{"compound": "GaN(0001) surface with NH₂ on 75 % of the outermost Ga atoms and NH₃ on the remaining 25 %", "system": "recoil ejection of NH3 from the surface, individual trajectory after a 2.521 eV surface-normal kick toward the vacuum on NH₃ as a whole, linked to the slab by 1 N–Ga bond, its N located 0.55 Å below the uppermost atom, 1.05 nm² cell at 0 K", "method": "r2SCAN molecular dynamics", "remark": "may be off, as the trajectory didn't conserve energy well", "magnetisation integrated within the NH₃ group's atomic spheres at t = 134.8 fs [μB]": 0.00}